Computed values

When the gas-phase reaction Ti(OEt)4 → TiH(OEt)3 + MeCHO is calculated with CCSD(T)//PBE0-D3(BJ) (remark: not checked against measurements), the heat of reaction at 298 K (ΔH, negative if exothermic) is 212.1 kJ mol⁻¹. We ran CCSD(T)//PBE0-D3(BJ) on the gas-phase reaction Mo(CH2CHCH2)4 → Mo(CH2CHCH2)3 + CH2CHCH2 (remark: not checked against measurements; the program warned about an electronic state) and found that its ΔH_rxn at 298 K is 231.5 kJ mol⁻¹. We ran PW6B95-D3(BJ)//ωB97X-D3(BJ) on the metathesis reaction SiCl4 + SiH3N(CH3)2 → SiCl3N(CH3)2 + SiH3Cl in the gas phase (remark: not checked against measurements) and found that its heat of reaction ΔH at 298 K is -31.4 kJ mol⁻¹. When the gas-phase reaction InMe2(dmp) + H2O → InMe(OH)(dmp) + CH4 (dmp: 3-dimethylaminopropyl) is calculated with r2SCAN-D4//PBE0-D3(BJ) (remark: not checked against measurements), the heat of reaction at 298 K (ΔH, negative if exothermic) is -81.7 kJ mol⁻¹.